First-principles data

formula & space group & case & functional & volume [Å³/atom] \\
\hline
Cd$_5$ZnO$_6$ & No. 164 & - & CHGNet 0.3.0 (machine-learned potential) & 13.0 \\
InGa2AlSe4 & P3m1 & +2% biaxial strain in the (0001) plane & PET-MAD-S 1.6+D3(BJ) (machine-learned potential) & 26.3 \\
Pb$_2$ZrTiO$_6$ & No. 123 & relaxed from Cmmm & r²SCAN & 13.3 \\
TaNbAsP & Imm2 & at 7.5 GPa & GGA-PBE & 16.2 \\